Calculated properties

Crystal, Space group, Theory, σ_abs/V for a small spherical nanoparticle in water at λ = 400–700 nm [μm²/μm³], σ_abs/V for a small spherical nanoparticle in water at λ = 700–1350 nm [μm²/μm³]
La4ZnSe3, No. 139, r2SCAN+rVV10, 27, 9.9